## orthorhombic PbTmCuSe3 in Pnma, orthorhombic
r²SCAN results
density of states effective mass for electrons: 2.0 mₑ
effective density of states at the conduction band edge at 300 K: 7.3e+19 per cm³
E_CB2 − E_CB1: 0.00 eV
effective mass of holes: 0.91 mₑ
DOS effective mass m*_DOS (holes): 1.1 mₑ
valence band effective density of states N_v at 300 K: 3e+19 per cm³

## hexagonal Fr2ThF6 in P-62m, hexagonal
r²SCAN results
density of states effective mass for electrons: 0.69 mₑ
effective density of states at the conduction band edge at 300 K: 1.4e+19 per cm³
E_CB2 − E_CB1: 0.77 eV
effective mass of holes: 17 mₑ
DOS effective mass m*_DOS (holes): 25 mₑ
valence band effective density of states N_v at 300 K: 3.2e+21 per cm³

## NaAg2RhF6 in R-3
r²SCAN results
density of states effective mass for electrons: 0.56 mₑ
effective density of states at the conduction band edge at 300 K: 1e+19 per cm³
E_CB2 − E_CB1: 0.65 eV
effective mass of holes: 11 mₑ
DOS effective mass m*_DOS (holes): 20 mₑ
valence band effective density of states N_v at 300 K: 2.2e+21 per cm³

## EuDyCuS3 in Pnma
r²SCAN results
density of states effective mass for electrons: 1.0 mₑ
effective density of states at the conduction band edge at 300 K: 2.6e+19 per cm³
separation between the lowest conduction band and the next one of the same spin: 0.18 eV
DOS effective mass m*_DOS (holes): 49 mₑ
valence band effective density of states N_v at 300 K: 8.7e+21 per cm³
VB1–VB2 splitting in the spin channel of the VBM: 0.00 eV